Calculated properties

Compound & Space group & System & Method & Remark & Work function φ [eV] \\
\hline
Ni$_{2}$B (dinickel boride) & Pnma, No. 62 & (001) surface, 9.3 Å slab & HSE12 & - & 4.88 \\
As$_{2}$Se$_{3}$ (diarsenic triselenide) & - & arsenic-site silicon (Si$_{As}$) (6-fold site) in a sheet, doped with 25% silicon & DFT-PBEsol & doubtful & 4.30 \\
NbMo & - & film, in (110) orientation,, ~9 Å thick, outermost Nb replaced by Ti & DFT-r2SCAN & - & 4.36 \\
Ta2Al & I41/amd & (001) surface, 12.9 Å film & DFT-PBEsol & - & 4.60 \\
Ni$_{4}$Cu$_{3}$ (100) surface & I4/mmm, No. 139 & 4.9 Å slab & DFT-PBEsol & - & 4.52 \\
MgYPt$_{2}$ & - & film, in (110) orientation,, roughly 7 angstroms thick & BEEF-vdW & - & 3.97 \\
Ag$_{8}$Zn$_{2}$Ga & - & film, in (001) orientation,, thickness: approx. 12 Å, indexing: ordered cell, substitution: Au for outermost Ag & DFT-r2SCAN & - & 4.48 \\
NbPd & - & film, in (101) orientation,, around 9 Å thick, {111} surface in the parent cubic setting, substitutional Ta on the outermost Nb sites & WC & - & 4.88 \\
La$_{4}$Sc & - & film, in (110) orientation,, t$_{film}$ ≈ 8 Å, surface ∥ parent {100}_cubic & DFT-r2SCAN & - & 2.89 \\
Cu$_{8}$Sb & - & film, in (110) orientation,, roughly 11 angstroms thick & DFT-r2SCAN & - & 4.61 \\
Ag$_{5}$Al$_{2}$ (110) surface & I4/mmm, No. 139 & 8.7 Å slab & DFT (LDA) & - & 4.45 \\
Ti3Ru2Au & P4/mmm & (110) surface, 8.6 Å film & vdW-DF2 & - & 4.71 \\
ScCoC$_{2}$ (100) surface & P4/nmm, No. 129 & 15.0 Å slab & DFT-PBEsol & - & 3.99 \\
Co$_{3}$Zn$_{2}$Ge$_{2}$ & - & film, in (0001) orientation,, thickness: approx. 13 Å, indexing: ordered cell, substitution: Cd for outermost Zn & DFT-r2SCAN & - & 3.84 \\
Ru$_{4}$CoAl$_{5}$ (101) surface & P4/mmm, No. 123 & 11.6 Å slab & DFT-HSE06 & - & 3.98 \\
YRh2B2C & - & (100) film, about 8 Å thick, with Cu for the outermost Rh & DFT-r2SCAN & doubtful & 4.23 \\